Calculated properties

Compound  Space group  Method  Lowest plasma frequency of any direction [eV]  Highest plasma frequency of any direction [eV]  Root-mean-square Fermi velocity [10⁵ m/s]  Resistivity times mean free path [10⁻¹⁶ Ω m²]  Resistivity times mean free path, along the best axis [10⁻¹⁶ Ω m²]  Resistivity times mean free path, along the worst axis [10⁻¹⁶ Ω m²]
La3Ga  P63/mmc  PBE  2.99  3.62  3.24  14.5  13.1  18.7